Formula; Functional; Remark; Dissociation energy (T = 0 K) [eV]
gas-phase dissociation MoCpH(CO)3⁺ → MoH(CO)3 + Cp⁺; ωB97M-V//ωB97X-D3(BJ); not checked against measurements; 5.93
the gas-phase dissociation Ta(O)H(OiPr)2⁺ (rearranged) → TaO(OiPr)2 + H⁺; ωB97M-V//ωB97X-D3(BJ); not checked against measurements; 9.74